Simulation summary

Al2MnReSi2 (P-4m2, No. 115) was studied in PBEsol (remark: not the ground state), where its net magnetic moment μ equals 0.42 μ_B/atom.
Within PBE, LiNa5S6 (Amm2, No. 38) (remark: doubtful: it includes the strain energy of another functional's geometry) is found to have a formation energy of -0.83 eV/atom.